With HSE06, we obtain for Ge on C's site next to a vacancy of C in C (Fd-3m) (charge +1, spin 1/2, about C2h symmetry, nucleus: C with 4 C at 1.53 to 1.55 Å, 2.44 Å from the atom with the most spin, mean of 4 alike) an isotropic ¹³C hyperfine coupling constant of 8.73 MHz, a b(¹³C) (where A∥ = a + 2b) of 2.64 MHz, a N↑ − N↓ in the atom's Voronoi cell of 0.017 electrons, a s-projected spin magnetization within the atom's PAW sphere of 0.002 electrons and an integrated p spin density inside the atomic PAW sphere of 0.012 electrons.